Calculations on an O atom (bonded to 1 In, 1 Ga and 1 Zn; 3.24 Å from the defect) at an O vacancy (charge 0; the missing O was bonded to 3 In and 1 Ga; nearest metals In at 1.9 Å, In at 2.0 Å, In at 2.5 Å, Ga at 2.5 Å and Ga at 2.9 Å) in non-crystalline InGaZnO4 with LAK on r2SCAN geometries (remark: such values missed their lab check; a learned potential made the glass) yield an electric quadrupole coupling constant C_Q of the O-17 nucleus of -4.50 MHz.